Simulation summary

Within PBEsol, Na2Cu4S3 (sodium copper sulfide) (space group C2/m, no. 12) (+1.2% (010) biaxial strain) is found to have a strain energy of 1.323 meV atom⁻¹ and a mean in-plane stress σ_∥ (positive = tensile) of 1.124 GPa.